Computed values

Q: What does harmonic transition-state theory on rev-vdW-DF2 give for the reaction Ni(acac)2* → Ni(acac)* + acac* on Ni/Si-terminated NiSi(111) precovered with 2.6 N(CH3)2 per nm² (1.54 nm² cell, acac: acetylacetonate) (remark: this method missed its lab check on clean surfaces' barriers; the layer rearranges into a higher form than its reference, and a lower one may exist; a lower path may have been missed; any barrier to entering the layer is left out; may be too fast, as any rise to the separated fragments isn't counted; DFT didn't follow the whole path)?
A: The decadic logarithm of the reactive sticking coefficient at 300 °C in the absence of blocking by the layer is -0.2.